Computed values

PBEsol (partly with r2SCAN force constants) + T-matrix run on β-SiC, lanthanum on the silicon site (La_{Si}), in the q = -1 charge state (remark: not checked against measurements; the defect's scattering is probably a little low; a charged defect's resonance can depend on the cell's size; from a small supercell, whose images affect the defect strongly) finished: lowest resonant phonon-scattering frequency (sharp or broad, from the scattering phase shifts) = 3.0 THz
PBEsol (partly with r2SCAN force constants) + T-matrix run on alpha-Al2O3 (space group R-3c), vacancy on O's site, charge +2 (remark: not checked against measurements; the defect's scattering is probably a little low; a charged defect's resonance can depend on the cell's size; a lower structure may have been missed; this charge state may not be the stable one) finished: lowest resonant phonon-scattering frequency (sharp or broad, from the scattering phase shifts) = 8.5 THz
HSE06 (partly with r2SCAN force constants) + T-matrix run on ZnInGaO4 (space group R3m, #160), silver on the zinc site (Ag_{Zn}), modeled as ordered, charge state q = +1 (remark: not checked against measurements; the defect's scattering is probably a little low; a charged defect's resonance can depend on the cell's size; the real, disordered material conducts heat much less well) finished: lowest resonant phonon-scattering frequency (sharp or broad, from the scattering phase shifts) = 2.0 THz
PBEsol (partly with r2SCAN force constants) + T-matrix run on zincblende AlAs (space group F-43m, #216), phosphorus on the arsenic site (P_{As}), neutral charge state (remark: not checked against measurements) finished: lowest resonant phonon-scattering frequency (sharp or broad, from the scattering phase shifts) = 4.0 THz
r2SCAN + T-matrix run on wurtzite AlN (space group P63mc, #186), phosphorus on the aluminum site (P_{Al}), neutral charge state (remark: not checked against measurements) finished: lowest resonant phonon-scattering frequency (sharp or broad, from the scattering phase shifts) = 4.5 THz
r2SCAN + T-matrix run on C (space group Fd-3m, #227), interstitial sodium (Na_{i}), in the q = -1 charge state (remark: not checked against measurements) finished: lowest resonant phonon-scattering frequency (sharp or broad, from the scattering phase shifts) = 8.4 THz
r2SCAN + T-matrix run on wurtzite ZnO (space group P63mc, #186), phosphorus on the zinc site (P_{Zn}), in the q = +3 charge state (remark: not checked against measurements; the defect's scattering is probably a little low; a charged defect's resonance can depend on the cell's size) finished: lowest resonant phonon-scattering frequency (sharp or broad, from the scattering phase shifts) = 2.1 THz
PBEsol (partly with r2SCAN force constants) + T-matrix run on bixbyite In2O3 (space group Ia-3), interstitial N, charge +3 (remark: not checked against measurements; the defect's scattering is probably a little low; a charged defect's resonance can depend on the cell's size; rough, as an atom is too loosely held to be harmonic) finished: lowest resonant phonon-scattering frequency (sharp or broad, from the scattering phase shifts) = 2.1 THz
r2SCAN + T-matrix run on cubic GaAs, hydrogen on the arsenic site (H_{As}), -2 charge state, H relaxes to an interstitial-like position next to the vacated site (remark: not checked against measurements; the defect's scattering is probably a little low; a charged defect's resonance can depend on the cell's size; rough, as an atom is too loosely held to be harmonic) finished: lowest resonant phonon-scattering frequency (sharp or broad, from the scattering phase shifts) = 0.87 THz
PBEsol (partly with r2SCAN force constants) + T-matrix run on BN (space group F-43m), Zn on B's site, charge -1 (remark: not checked against measurements; the defect's scattering is probably a little low; a charged defect's resonance can depend on the cell's size) finished: lowest resonant phonon-scattering frequency (sharp or broad, from the scattering phase shifts) = 6.8 THz
HSE06 (partly with r2SCAN force constants) + T-matrix run on wurtzite InN, interstitial oxygen (O_{i}), defect charge +1, spin magnetic moment 1 μB (remark: not checked against measurements; the defect's scattering is probably a little low; a charged defect's resonance can depend on the cell's size; leaves out scattering by the defect's spin or reorientation; from a small supercell, whose images affect the defect strongly; rough, as an atom is too loosely held to be harmonic) finished: lowest resonant phonon-scattering frequency (sharp or broad, from the scattering phase shifts) = 2.4 THz
HSE06 (partly with r2SCAN force constants) + T-matrix run on diamond cubic Si (space group Fd-3m), Mo on Si's site, charge -1, 1 unpaired electron (remark: not checked against measurements; leaves out scattering by the defect's spin or reorientation; from a small supercell, whose images affect the defect strongly; the force constants are rough) finished: lowest resonant phonon-scattering frequency (sharp or broad, from the scattering phase shifts) = 2.6 THz